Simulation summary

Compound  Symmetry  Case  Functional  Remark  Result
SnZrHfS₆  -  2D sheet  PBE  -  mean in-plane Young's modulus of the sheet 62.17 N/m
ordered CaZr₀.₅Ti₀.₅O₃  Fm3̄m  -  PBEsol  -  volume 12.5 Å³ per atom
magnesium aluminate  Imma  neutral antisite Mg on the Al sublattice (Mg_Al) (4-fold site), 28-atom supercell, referenced to the pure elements  r2SCAN  doubtful: it includes the strain energy of another functional's geometry  formation energy 3.91 eV
quartz-type germanium dioxide(0001)  -  5.7 Å thick layer  PBEsol  -  ionization energy 8.18 eV
InBi₂Sb₃Te₉  Cm  2D sheet, 1 ML  PBE+D3(BJ)  -  formation energy -0.09 eV per atom
SrBa₂Si₆N₂O₁₂  P3  -  PBEsol  -  formation energy -2.78 eV per atom
CdCuO2  P3m1  -  PBEsol  -  lattice constant a 3.334 Å; lattice constant c 11.19 Å
ordered Mg₀.₇₅Zn₀.₂₅I₂  P3̄m1  -  LDA  -  bulk modulus 29 GPa
Be₃MgO₄  P3m1  -  PBE  -  shear modulus (Hill average) 78.96 GPa; Young's modulus (Hill average) 205.1 GPa; elastic constant C11 294.2 GPa; elastic constant C12 101.7 GPa; elastic constant C13 88.03 GPa
Sn2Ge3Si3  P1  neutral Ge-on-Sn antisite (next to 2 Ge, 1 Si and 1 Sn), 32-atom cell  PBEsol  -  mean outward shift of the defect site's first shell of neighbours -0.132 Å; largest shift of a host atom 0.135 Å
silicon disulfide  P2₁/c  2D sheet, 2-layer  PBE+D3  -  electron affinity 3.30 eV
1T-VTe2  P-3m1  sheet, 1 layer  vdW-DF-C09  -  density of states within about 0.2 eV of the Fermi level 0.732 states/eV per atom; spin polarisation near the Fermi level 34.29 %; largest spin moment on one atom 1.081 μB